1. Ni(EtCp)2 adsorbed on Ni/Si-terminated NiSi(111) precovered with 7.8 Ni per nm², periodic surface cell of 1.54 square nanometres: rev-vdW-DF2 (remark: an adsorbate's ring lies on the surface, and has nearly left its metal) d_min(Ni–Si), adsorbate Ni to surface Si 2.44 Å, shortest nickel-nickel bond from adsorbate to surface 2.70 Å, d_min(C–Ni), adsorbate C to surface Ni 2.09 Å, maximum C–C bond distance in the adsorbate 1.53 Å, longest Ni–C bond in the adsorbed species 2.23 Å
2. amorphous multicomponent oxide with In, Ga and Zn cations in a mole ratio of 2:3:1, In atom (bonded to 5 O; 3.73 Å from the defect) at an O vacancy holding one H (charge +1; as H on metal; the missing O was bonded to 2 In, 1 Ga and 1 Zn; nearest metals Ga at 2.1 Å, In at 2.2 Å, Zn at 2.3 Å, In at 2.9 Å and Ga at 3.5 Å): HSE06 on r2SCAN geometries (remark: such values missed their lab check, which had only other elements; a learned potential made the glass) ¹¹⁵In C_Q -240 MHz
3. O vacancy close to the o-Hf₀.₅Zr₀.₅O₂(100)/a-Al₂O₃ heterointerface, 2.3 Å into the amorphous Al2O3 from interface 1, total charge 0, reaction: the O vacancy + H2 → 2 H on its cations: RPBE (remark: one path at one site in one model; not checked against measurements) barrier for the forward reaction 0.85 eV, barrier height for the reverse reaction 1.93 eV, ΔE_rxn -1.08 eV
4. Janus monolayer SnGeSe₂ of SnS type with Ge–Se in the top sublayer and Sn–Se in the bottom sublayer, optimized from a polar starting geometry: r2SCAN+rVV10 (remark: not checked against measurements) effective charge per metal atom averaged over the polar displacement 4.7 e
5. a parallel bilayer of WSi2N4 sliding from AbBcBbA BcCaCcB to AbBcBbA CaAbAaC stacking, at +4% biaxial strain, sites lettered from the bottom, anions in capitals: LDA (remark: not checked against measurements) 2D elastic coefficient C11 for an individual layer 448.1 N/m, 2D elastic coefficient C12 for an individual layer 99.4 N/m
6. polar orthorhombic Hf₀.₅Zr₀.₅O₂ (space group 29) with a cation-site Ce fraction of 12.5%, in-plane cell vectors of the polar phase's (001) plane scaled by -2% biaxial strain, own orientation of lowest energy, one special quasi-random Hf₁₄Zr₁₄Ce₄O₆₄ cell: HSE06 on r2SCAN+rVV10 geometries (remark: not checked against measurements) HOMO energy relative to the polar Pca2_1 film, anion-aligned -0.05 eV, lowest unoccupied level relative to that of the polar Pca21 film, aligned at the anions -0.14 eV
7. PtAl₂ (platinum dialuminide) [Fm3̄m], CaF2-type lattice under a superposed hydrostatic pressure of 4 GPa, sheared in the (001) plane in the [110] direction, other stresses relaxed, referenced to the compressed state: r2SCAN (remark: past the first instability in r2SCAN) minimum Al–Al distance at maximum stress among atoms that are neighbors in the unstrained crystal 2.66 Å, largest separation of initially neighboring aluminum atoms at the highest stress reached 3.61 Å, minimum Pt–Al distance at maximum stress among atoms that are neighbors in the unstrained crystal 2.47 Å, longest Pt-Al distance at maximum stress among pairs that are neighbours in the undeformed lattice 2.76 Å
8. zinc-blende GaP [F-43m], Si on Ga's site next to interstitial H, charge 0, atom: P with 1 Si at 2.28 Å and 3 Ga at 2.37 to 2.38 Å, 2.3 Å from the defect: r2SCAN ΔSCF (remark: such values missed their lab check, which had only other elements; one k-point can split like atoms by about 0.3 eV) P 2p binding energy shift with respect to the pristine bulk 0.14 eV, initial-state component of the phosphorus 2p XPS chemical shift, referenced to the defect-free host 0.15 eV, screening contribution to the P 2p binding-energy shift with respect to the pristine crystal -0.01 eV
9. amorphous multicomponent oxide with In, Ga and Zn cations in a mole ratio of 5:1:6, O atom (bonded to 3 In and 1 Ga; 3.06 Å from the defect) at an O vacancy with one H 2.1 Å away (charge -1; as H on metal; the missing O was bonded to 2 In and 2 Zn; the metals nearest to the vacant site are In at 1.4 Å, Zn at 2.2 Å, Zn at 2.6 Å, Zn at 2.7 Å and In at 2.7 Å): r2SCAN (remark: not checked against measurements; a learned potential made the glass; the structure isn't a minimum in HSE06; it may ionize in a larger cell; metals trap two of the electrons, and in HSE06 such forms are almost never as stable as charge +1; without the cell's charged background, about 0.2 eV higher per unit of positive charge; with the core hole its sign may differ) initial-state O 1s core-level shift (CLS) from the mean O binding energy in the defect-free film 0.09 eV, initial-state O 1s core-level binding energy shift relative to the same atom in the defect-free structure 0.01 eV
10. clean TiN(100) surface, In atom (in C2H6In; bonded to 2 C, and to N and Ti of the surface) of the adsorbed product of the step InMe3 → InMe2* + Me*, coverage 0.86 × 10¹⁴ cm⁻²: RPBE ΔSCF on r2SCAN+rVV10 geometries (remark: not checked against measurements; the product may have lower forms) work-function-corrected In 3d5/2 core-level shift relative to In bonded to 3 C in gaseous InMe3 (adsorbate-free surface Φ added) -4.10 eV
11. a Si dangling bond (backed by three Si) near the interface of HfO2 on Si(001), 0.7 Å into the Si from interface 2, the lower (001) face of Si against HfO2, total charge 0, reaction: Si• + H2S → Si-SH + H: RPBE (remark: one path at one site in one model; a route with other bond changes is lower; the released atom ends up bonded, not free; not checked against measurements) barrier height for the reverse reaction 1.01 eV
12. pristine β-Si₃N₄(0001), surface Si atom (bonded to 3 N, and to F of the adsorbate; 0.4 Å below the adsorbate-free surface's top heavy atom; one of 2 alike) beside reacted SiF4 (split into F3Si (on N and Si) and F (on Si)), coverage 0.67 × 10¹⁴ cm⁻²: r2SCAN+rVV10 (remark: the surface is metastable, as it has a lower form; other products may be lower) smallest bonded Si–N distance 1.60 Å, length of the longest silicon–nitrogen bond 1.76 Å, Si(surface)-F(adsorbate) bond distance 1.84 Å
13. baddeleyite-type hafnium oxide, Y_Hf–Zr_Hf, charge 0, spin 1/2, about C1 symmetry, nucleus: Y with 7 O at 2.16 to 2.37 Å, part of the defect, 2.37 Å from the atom with the most spin: PBEsol on HSE06 geometries (remark: the isotropic part lacks core polarization) ⁸⁹Y isotropic hyperfine coupling constant 2.25 MHz, axial component b of the ⁸⁹Y hyperfine tensor (where A∥ = a + 2b) -0.03 MHz
14. AlN (aluminum nitride), Zn_Al–V_N, charge -1, spin 1/2, about Cs symmetry, nucleus: N with 4 Al at 1.87 to 1.91 Å, 4.84 Å from the atom with the most spin, mean of 2 alike: r2SCAN on HSE06 geometries (remark: in a test radical the isotropic part was over 25% off the all-electron value) ¹⁴N Fermi contact hyperfine constant 18.8 MHz, axial part b of the ¹⁴N hyperfine interaction (A∥ = a_iso + 2b) 1.70 MHz
15. CoCp(CO)2 adsorbed on a free monolayer of MoS2, with one top S in 16 missing, coverage 0.72 per nm², reacted: split into CoC6H5O (unbound) and CO (on Mo), 1 Co-C bond opened and 1 Co-O bond formed: ωB97M-V//r2SCAN+rVV10 (remark: not checked against measurements; other products may be lower) energy of reactive adsorption from the gas phase, negative for exothermic adsorption -1.51 eV
16. amorphous multicomponent oxide with In, Ga and Zn cations in a mole ratio of 3:2:1, O atom (bonded to 2 In and 1 Ga; 2.44 Å from the defect) at an O vacancy holding two H (charge 0; as two H on metals; the missing O was bonded to 1 In, 1 Ga and 1 Zn; nearest metals Ga at 1.8 Å, Zn at 1.9 Å, In at 2.2 Å, Ga at 3.2 Å and Ga at 3.5 Å): r2SCAN (remark: such values missed their lab check; a learned potential made the glass) ¹⁷O NMR quadrupolar coupling parameter C_Q 4.77 MHz, quadrupole asymmetry parameter η 0.65
17. parallel-oriented bilayer of GaSe-type AlSe sliding with AbbA BccB as the initial and AbbA CaaC as the final stacking, atomic planes listed from the bottom, A/B/C for anions and a/b/c for cations: LDA (remark: not checked against measurements) lattice constant (fixed at the monolayer value) 3.696 Å, change in the electrostatic potential offset (upper vacuum plateau minus lower) 2.8 mV, reversible 2D polarisation P_⊥ (half the absolute change in perpendicular dipole moment per unit area) 0.012 pC/m, energy barrier to lateral sliding of the layers 12.21 meV per unit cell, barrier height per unit area along the sliding path 1.033 meV/Å^2, maximum lateral force per unit area during interlayer sliding 248 MPa
18. hydroxylated hexagonal La2O3(0001), with 10.0 OH per nm², N atom (in C6H19N3OTa; bonded to 2 C and Ta; accepting an H bond from O; one of 2 alike) of the adsorbed product of the step O-Ta(NMe2)4* + H2O → O-Ta(NMe2)3(OH)* + HNMe2 (earlier: Ta(NMe2)5 binds at O-H and loses NMe2 as HNMe2), coverage 0.83 per nm²: HSE06 ΔSCF on r2SCAN+rVV10 geometries (remark: not checked against measurements; one of several forms of this termination; the surface is metastable, as it has a lower form; the product may have lower forms; a little less sure, as it converged slowly) nitrogen 1s core-level binding-energy shift relative to N bonded to 2 C and Ta in gaseous Ta[N(CH3)2]5, mean of 5 atoms of this kind -1.52 eV
19. reaction H₂* + I* -> HI* + H* on aluminum/scandium-terminated Al₃Sc(111) precovered with 6.0 I/nm², periodic surface cell of 1.16 square nanometres: RPBE//rev-vdW-DF2 (remark: the barrier may be too high, as the path starts above the reactants' lowest state) ΔE‡ from the separately adsorbed reactants 1.19 eV, reverse activation energy relative to the separately adsorbed products 0.93 eV
20. vitreous HfAl₂O₅, one H2 molecule, static geometry at the minimum-energy site of one simulation cell, centre 1.88 Å from the closest atom of the guest-free glass, closest contact H···O = 2.10 Å: r2SCAN+rVV10 (remark: a learned potential made the glass; for the intact gas, which may also react with the glass) sum of the net Bader charges of the molecule's atoms -0.01 e, bond length of the molecule 0.751 Å, maximum displacement d_max of any glass atom 0.47 Å, glass strain energy 0.26 eV
21. C (carbon) [Fd3̄m], Be_C–Be_C, charge 0, spin 1, about C3v symmetry, nucleus: C with 4 C at 1.54 to 1.55 Å, 2.46 Å from the atom with the most spin, mean of 3 alike: DD-PBE0 on HSE06 geometries carbon-13 contact hyperfine coupling 5.42 MHz, dipolar part of the ¹³C hyperfine interaction, (A∥ − A_iso)/2 1.70 MHz, atomic spin population (Voronoi partitioning) 0.023 electrons
22. Dy2O3 [Ia-3], interstitial F: HSE06 (remark: a lower state may be missing; a further charge may be stable; this method missed its lab check) highest thermodynamically stable charge state 1 e
23. gaseous MoO2Cl2(thf), name: dichlorodioxo(tetrahydrofuran)molybdenum: B2GP-PLYP-D3(BJ)//ωB97X-D3(BJ) (remark: not checked against measurements) vertical IP 10.76 eV, IP_ad (cation is a complex of weakly interacting fragments) 9.52 eV, vertical electron affinity (VEA) 0.84 eV, adiabatic electron affinity for forming the anion as weakly bound fragments 2.06 eV, VDE of the anion (dissociated into weakly bound fragments) 2.94 eV
24. solid Al2(tmeda)(Me)6, molecular solid crystallizing in P21/c, primitive cell containing 2 formula units: rev-vdW-DF2 (remark: this method missed its lab check on differences between like compounds; melting and decomposition are ignored; this method overstates metal-organics' vapor pressures, on average over tenfold; this functional's sublimation energies depend on the pseudopotentials) log10 of the vapor pressure in Pa at 100 °C -0.5, log10 of the vapor pressure in Pa at 150 °C 1.7